| crystal | system | method | remark | ΔBE(C 1s) vs. gas-phase TEMAHf (reference C bonded to 2 H, N and C) [eV] |
|---|---|---|---|---|
| OH-terminated α-quartz SiO₂(0001) with 9.7 OH nm⁻² as geminal silanols | C atom (in C12H33HfN4; bonded to 2 H, N and C; C-N 1.48 Å, C-C 1.51 Å) of reacted Hf(NEtMe)4 (turned into C12H33HfN4 (with H from the slab, on O)), areal coverage of 0.70 per square nanometer | HSE06 ΔSCF on r2SCAN+rVV10 geometries | not checked against measurements; other products may be lower | 0.74 |